At the RPBE on r²SCAN+rVV10 geometries level, a tetragonal PbTiO3(001) thin film (space group P4mm) with platinum (001) top and bottom electrodes shorted together (17 cation planes thick, ending in PbO, fcc Pt strained to fit the film, abrupt single-domain model, with Sr in place of all the outermost cations at its top interface, polarized toward the top interface) (remark: not checked against measurements; carriers spilled into the film in r2SCAN+rVV10, so barriers and fields reflect a pinned band edge, not the interface) shows an out-of-plane electric field in the film (negative if it opposes the polarization) of -4.0 MV/cm.
According to TASK on r²SCAN+rVV10 geometries, a shorted capacitor of polar (Pca21) HfO2 (001) between Re(0001) electrodes (8 cation planes thick, hcp Re strained to fit the film, abrupt single-domain model, polarization counted from cubic fluorite) (remark: not checked against measurements; the electrode is strained by up to 5.3%) has an out-of-plane electric field in the film (negative if it opposes the polarization) of 6.7 MV/cm.
According to TASK on r²SCAN+rVV10 geometries, a short-circuited Mo(111)/Hf0.5Zr0.5O2(111)/Mo(111) capacitor with the film in the ferroelectric Pca2_1 phase (6 cation planes thick, ordered alloy, bcc Mo strained to fit the film, abrupt single-domain model, polarization counted from cubic fluorite) (remark: not checked against measurements; the electrode is strained by up to 7.2%) has an out-of-plane electric field in the film (negative if it opposes the polarization) of 2.5 MV/cm.
At the RPBE on r²SCAN+rVV10 geometries level, a wurtzite-phase GaN(0001) layer between two iridium (111) contacts held at the same potential (8 cation planes thick, fcc Ir strained to fit the film, abrupt single-domain model) (remark: not checked against measurements) shows an out-of-plane electric field in the film (negative if it opposes the polarization) of 3.0 MV/cm.
At the RPBE on r²SCAN+rVV10 geometries level, a short-circuited SrRuO3/PbTiO3/SrRuO3 (001) capacitor with a tetragonal P4mm film and RuO2-terminated electrodes (17 cation planes thick, ending in PbO, cubic perovskite SrRuO3 strained to fit the film, abrupt single-domain model, with Sr in place of all the outermost cations at its top interface, polarized toward the top interface) (remark: not checked against measurements; carriers spilled into the film in r2SCAN+rVV10, so barriers and fields reflect a pinned band edge, not the interface) shows an out-of-plane electric field in the film (negative if it opposes the polarization) of -4.0 MV/cm.
At the RPBE on r²SCAN+rVV10 geometries level, an IrAl(110)/Pca2_1-Hf0.5Zr0.5O2(001)/IrAl(110) heterostructure under short-circuit boundary conditions (8 cation planes thick, ordered alloy, CsCl-type IrAl strained to fit the film, abrupt single-domain model, polarization counted from cubic fluorite) (remark: not checked against measurements) shows an out-of-plane electric field in the film (negative if it opposes the polarization) of 0.1 MV/cm.
At the LDA on r²SCAN+rVV10 geometries level, a shorted capacitor of wurtzite Al0.67Sc0.33N (0001) between Ta(110) electrodes (8 cation planes thick, ordered alloy with zigzag chains of the rarer cation, bcc Ta strained to fit the film, single domain) (remark: not checked against measurements; the electrode is strained by up to 5.2%; an interface reacted) shows an out-of-plane electric field in the film (negative if it opposes the polarization) of 0.3 MV/cm.
According to LDA on r²SCAN+rVV10 geometries, a short-circuited W(110)/Hf0.5Zr0.5O2(001)/W(110) capacitor with a polar Pca2_1 film (8 cation planes thick, ordered alloy, at -2% biaxial strain, bcc W strained to fit the film, abrupt single-domain model, polarization counted from cubic fluorite) (remark: not checked against measurements) has an out-of-plane electric field in the film (negative if it opposes the polarization) of 1.1 MV/cm.
According to RPBE on r²SCAN+rVV10 geometries, a short-circuited Ru(0001)/Hf0.5Zr0.5O2(111)/Ru(0001) capacitor with a polar Pca2_1 film (6 cation planes thick, ordered alloy, hcp Ru strained to fit the film, abrupt single-domain model, polarization counted from cubic fluorite, with 1 O added for each outermost cation at its top interface, polarized toward the top interface) (remark: not checked against measurements) has an out-of-plane electric field in the film (negative if it opposes the polarization) of 4.7 MV/cm.
At the r²SCAN+rVV10 level, a shorted capacitor of tetragonal (P4mm) BaTiO3 (001) between Rh(001) electrodes (16 cation planes thick, ending in TiO2 below and BaO above, fcc Rh strained to fit the film, abrupt single-domain model, polarized toward the top interface) (remark: not checked against measurements) shows an out-of-plane electric field in the film (negative if it opposes the polarization) of 1.2 MV/cm.
According to RPBE on r²SCAN+rVV10 geometries, a short-circuited VN(111)/HfO2(001)/VN(111) capacitor with a polar Pca2_1 film and V-terminated electrodes (8 cation planes thick, rock-salt VN strained to fit the film, abrupt single-domain model, polarization counted from cubic fluorite) (remark: not checked against measurements) has an out-of-plane electric field in the film (negative if it opposes the polarization) of 1.8 MV/cm.
According to TASK on r²SCAN+rVV10 geometries, a wurtzite-phase Al0.67Sc0.33N(0001) layer between two platinum (111) contacts held at the same potential (8 cation planes thick, ordered alloy with zigzag chains of the rarer cation, fcc Pt strained to fit the film, abrupt single-domain model, with Si in place of all the outermost cations at its top interface, polarized away from the top interface) (remark: not checked against measurements) has an out-of-plane electric field in the film (negative if it opposes the polarization) of 2.2 MV/cm.